{"formula": "Ta solute at the Σ5(001) twist GB in bcc Mo", "case": "solute coverage 1.01 atoms/nm²", "xc": "DFT-r2SCAN", "remark": "this method missed its lab check", "most negative segregation energy among the sites, from the most stable site in bulk Mo (negative = attractive) [eV]": -0.06}